a-InZnO (In:Zn = 1:2), O atom (bonded to 1 In and 3 Zn; 3.42 Å from the defect) at interstitial H (charge -1; as a hydroxyl; nearest metals Zn at 2.2 Å, Zn at 2.4 Å, Zn at 2.5 Å, Zn at 2.5 Å and Zn at 2.6 Å) | LAK on r2SCAN geometries (remark: such values missed their lab check; a learned potential made the glass; it may ionize in a larger cell; metals trap two of the electrons, and in HSE06 such forms are almost never as stable as charge +1; includes a lasting rearrangement of the glass) | ¹⁷O C_Q: -2.13 MHz